Formula & System & Functional & Remark & E_des [eV] \\
\hline
β2(2×4) InAs (001) slab with an otherwise bare surface & reaction C2H5* → C2H5(g) (desorption of a radical) at a surface As atom, a neighbouring As bears nothing, the dimer is a top one, 2.96 nm² cell & r2SCAN+rVV10 & not checked against measurements & 1.45 \\
otherwise unpassivated GaSb(110) surface & reaction Cl* → Cl(g) (desorption of a radical) at a surface Ga atom, a neighbouring Sb bears nothing, 1.58 nm² cell & r2SCAN+rVV10 & not checked against measurements & 2.99 \\
diamond (111) face with all other surface sites capped by H atoms & reaction Cl* → Cl(g) (desorption of a radical) at a surface C atom, a neighbouring C bears H, 0.88 nm² cell & RPBE//r2SCAN+rVV10 & not checked against measurements & 3.15 \\